Calculated properties

low-density non-crystalline InGaZnO4 (mass density 4.75 g/cm³), Ga atom (bonded to 4 O; 3.10 Å from the defect) at interstitial H (charge +1; as a hydroxyl; nearest metals Ga at 2.2 Å, Zn at 2.3 Å, Zn at 2.4 Å, In at 3.1 Å and Ga at 3.1 Å) by LAK on r²SCAN geometries (remark: such values missed their lab check; a learned potential made the glass; includes a lasting rearrangement of the glass; the sign means little, as η is near 1) → quadrupole coupling C_Q of ⁷¹Ga 14.6 MHz
amorphous phase of In-Ga-Zn-O with 2:2:1 cation stoichiometry, Ga atom (bonded to 4 O and 1 H; to 4 O without the defect; 2.11 Å from the defect) at interstitial H (charge -1; as H on metal; nearest metals In at 2.0 Å, Ga at 2.1 Å, In at 2.2 Å, Ga at 2.6 Å and Ga at 3.0 Å) by DFT (r2SCAN) (remark: such values missed their lab check; a learned potential made the glass; usually not the lowest form at this charge) → quadrupole coupling C_Q of ⁷¹Ga -15.8 MHz, field-gradient asymmetry η 0.36
gallium zinc oxide (amorphous, 1 Ga per 2 Zn), Ga atom (bonded to 4 O; 3.57 Å from the defect) at an O vacancy holding two H (charge +2; as one H on metal and a hydroxyl; the missing O was bonded to 1 Ga and 3 Zn; nearest metals Ga at 1.9 Å, Zn at 1.9 Å, Zn at 2.1 Å, Zn at 2.8 Å and Zn at 3.3 Å) by LAK on r²SCAN geometries (remark: such values missed their lab check; a learned potential made the glass) → quadrupole coupling C_Q of ⁷¹Ga 19.2 MHz
amorphous Ga-Zn oxide (Ga:Zn = 2:1), Ga atom (bonded to 5 O at 1.83 to 2.06 Å), defect-free, quenched sample 1 by r²SCAN with semicore states (remark: such values missed their lab check; a learned potential made the glass) → quadrupole coupling C_Q of ⁷¹Ga -12.1 MHz